First-principles data

Compound  System  Functional  Minimum O(molecule)–Ti(surface) distance [Å]  Height of the precursor's Ru relative to the undisturbed layer's topmost non-H atom [Å]  net Bader charge of the adsorbed molecule [e]
clean TiN (100) facet  RuO4 adsorbed on a full inhibitor layer of methanethiol (bound by MeSH → CH3S* + ½ H2; 6.2 per nm²), supercell area of 1.78 nm²  r2SCAN+rVV10  1.75  -0.2  -1.25